DFT results

magnesium oxide, pair made of a Na atom occupying a Mg lattice site and H in an interstitial position, charge 0, atom: Mg with 6 O at 1.98 to 2.29 Å and 1 H at 2.00 Å, 2.0 Å from the defect
functional: HSE06 ΔSCF on r2SCAN geometries
remark: such values missed their lab check, which had only other elements; the frozen core may make Mg's shifts 10 to 20% too large
core-level Mg 2p binding-energy shift (relative to the perfect crystal): 0.30 eV

monoclinic HfO2 (P21/c), Mg on Hf's site next to Mg on Hf's site, charge -2, atom: Mg with 6 O at 2.05 to 2.32 Å, part of the defect
functional: r2SCAN ΔSCF
remark: such values missed their lab check, which had only other elements; the frozen core may make Mg's shifts 10 to 20% too large
core-level Mg 2p binding-energy shift (relative to Mg on Hf's site at charge -2): 0.14 eV
initial-state part of the Mg 2p shift (relative to Mg on Hf's site at charge -2): 0.16 eV
final-state (screening) part of the Mg 2p shift (relative to Mg on Hf's site at charge -2): -0.02 eV